With rev-vdW-DF2, we obtain for B_Si in NiSi(111) (Ni/Si-terminated, site depth 4.9 Å) (b < a < c setting) a height of B above the clean surface's top atoms of -5.06 Å, a displacement of B from the lattice site of 0.14 Å, a distance from B to the nearest Ni of 2.08 Å, a Bader charge of B of -0.10 e and a largest displacement of a host atom of 0.36 Å. Calculations on a single boron atom substituted into the ruthenium lattice 0.3 Å beneath the (10-11) face with rev-vdW-DF2 yield a height of B above the clean surface's top atoms of -0.82 Å, a displacement of B from the lattice site of 0.57 Å, a distance from B to the nearest Ru of 2.22 Å, a Bader charge of B of -0.16 e and a largest displacement of a host atom of 0.13 Å. Calculations on B-substituted hexagonal MoSi2(10-11) (one Mo site, 2.4 Å below the Si-terminated surface) (B moves off-site on relaxation) with rev-vdW-DF2 (remark: metastable, as the impurity lies lower away from the site) yield a height of B above the clean surface's top atoms of -2.64 Å, a displacement of B from the lattice site of 0.84 Å, a distance from B to the nearest Si of 2.08 Å, a Bader charge of B of -1.01 e and a largest displacement of a host atom of 1.11 Å. Calculations on substitutional B at a lattice site 2.2 Å below the stepped Rh(211) surface (B moves off-site on relaxation) with rev-vdW-DF2 yield a height of B above the clean surface's top atoms of -0.85 Å, a displacement of B from the lattice site of 1.64 Å, a distance from B to the nearest Rh of 1.98 Å, a Bader charge of B of 0.43 e and a largest displacement of a host atom of 0.14 Å. With rev-vdW-DF2, we obtain for B in place of one Ti atom 4.2 Å below the TiN(100) surface (B moves off-site on relaxation) (remark: run without spin, though it may be magnetic) a height of B above the clean surface's top atoms of -4.83 Å, a displacement of B from the lattice site of 0.92 Å, a distance from B to the nearest N of 1.49 Å, a Bader charge of B of 2.05 e and a largest displacement of a host atom of 0.29 Å.